Simulation summary

orthorhombic NdYbS3 (011) (Cmcm), terminated by S over S, S and Nd2Yb2; r2SCAN meta-GGA; outer atoms move out from slab middle (S): -0.25 Å
tetragonal Sr3SiO5 (112) (I4/mcm), terminated by a half layer of Sr over O; r2SCAN meta-GGA; surface energy: 1.05 J/m²
orthorhombic SrSeO3 (100) (Pnma), terminated by O over Se; r2SCAN meta-GGA; filled surface states above valence top: 0.12 eV; tensile surface stress averaged over directions: 0.9 N/m
tetragonal NaBH4 (P42/nmc), Si substitutional on B (Si(B)); HSE06 hybrid DFT (remark: further charges may be stable); transition level above valence band (+1/-1): 5.20 eV; transition level below conduction band (+1/-1): 2.42 eV
cubic CsK2Sb (Fm-3m), Sn substitutional on Sb (Sn(Sb)); r2SCAN+rVV10 with HSE06 band edges; emission width at 300 K (hole capture at charge -1): 0.28 eV
La2Te4O11 (C2/c), (201) surface, ending in O over Te; r2SCAN meta-GGA; tensile surface stress averaged over directions: 0.0 N/m
monoclinic MgSn2F6 (011) (P21/c), terminated by F over F and Sn, from the bulk band edges; HSE06 hybrid DFT; electron affinity: 1.58 eV
beta-Y2Si2O7 (110), terminated by 2 O over Y, from the bulk band edges; HSE06 hybrid DFT; electron affinity: 1.23 eV
LaCrO3 (Pnma), (121) surface, ending in 4 O over O, from the bulk band edges; HSE06 hybrid DFT; electron affinity: 1.95 eV
monoclinic Na2S2O3 (P21/c), interstitial H (H(i)), in the growth that favours it most; r2SCAN with HSE06 band edges; formation energy with Fermi level in mid gap: 1.25 eV
orthorhombic VAu2 (011) (Immm), terminated by a half layer of V over Au; r2SCAN meta-GGA; surface energy: 1.76 J/m²
orthorhombic Ba2SiO4, single Ba ↔ Si site swap, charge: 0; r2SCAN meta-GGA (remark: ends as another defect, in which an exchanged atom lies far from the site that it was given); energy to exchange two nearby atoms: 12.17 eV
tetragonal LaAlGe (I41md), neutral Ge vacancy (V(Ge)), Ge-rich; r2SCAN meta-GGA (remark: ends as Al on Ge's site beside a vacancy of Al); unrelaxed formation energy: 2.62 eV
orthorhombic Mg5ZrPd6 (001) (Immm), terminated by Mg2Pd2 over MgZrPd2; r2SCAN meta-GGA; surface energy: 1.11 J/m²
monoclinic CaTiGeO5 (110) (C2/c), terminated by O over CaGeO, from the bulk band edges; r2SCAN meta-GGA; ionization potential: 7.87 eV
GeO2 (P42/mnm), Li migration by the interstitial mechanism, rutile, charge +1; HSE06 hybrid DFT; migration barrier (along [0 0 1]): 0.02 eV
rhombohedral ZnInGaO4 (R3m), Gd substitutional on Ga (Gd(Ga)); DD-RSH-CAM; emission width at 300 K (electron capture at charge +1): 0.65 eV
orthorhombic Ba2CaPd3O6 (001) (Fmmm), terminated by a half layer of Ba over 2 O, from the bulk band edges; r2SCAN meta-GGA; electron affinity: 0.62 eV
monoclinic AlV3O9 (001) (C2/c), terminated by a half layer of AlO over O, from the bulk band edges; r2SCAN meta-GGA; electron affinity: 5.54 eV
SrHfSi3O9 (P-6c2), self-trapped hole; r2SCAN meta-GGA; trapping energy: 0.81 eV; level above valence band: 2.31 eV; distortion energy: 1.50 eV; hopping barrier: 0.24 eV
orthorhombic Cu2MgSiSe4 (Pmn21), Se vacancy (V(Se)), site 2a at 0 0.35 0.89; HSE06 hybrid DFT (remark: further charges may be stable); zero phonon line (electron capture at charge +1): 1.90 eV; relaxation energy (electron capture at charge +1): 1.03 eV; emission peak if radiative (electron capture at charge +1): 0.87 eV; emission width at 300 K (electron capture at charge +1): 0.57 eV
Mg6ZrO8 (Fm-3m), interstitial Mg; r2SCAN with HSE06 band edges (remark: further charges may be stable; The perfect crystal gains by a distortion that a defect or a carrier set off in another calculation, so it is probably unstable at 0 K, and these numbers are for the undistorted form); unpaired electrons (charge +2): 0.00; unpaired electrons (charge +1): 1
CuAu-ordered InGaP2, interstitial Ga (Ga(i)), in the growth that favours it most; r2SCAN with HSE06 band edges (remark: further charges may be stable); formation energy with Fermi level in mid gap: 2.95 eV
tau-MnAl (100) (P4/mmm), terminated by a half layer of Mn over Al; r2SCAN meta-GGA; tensile surface stress averaged over directions: 1.4 N/m